Simulation summary

Task: estimate the hybrid DFT (HSE06) result for AuBaP (P-6m2, hexagonal) (remark: doubtful: it includes the strain energy of another functional's geometry).
Answer: ΔHf -0.97 eV per atom

Task: estimate the RPA@r²SCAN result for Ni2CoMgB (P4/mmm, tetragonal).
Answer: ΔHf -0.16 eV per atom

Q: What does DFT-PBEsol give for Al4LaCa (F-43m, cubic)?
A: The ΔHf is -0.41 eV per atom.

Q: What does WC give for Rh2GeAs (Pmc21, orthorhombic) (remark: doubtful: it includes the strain energy of another functional's geometry)?
A: The ΔHf is -0.53 eV per atom.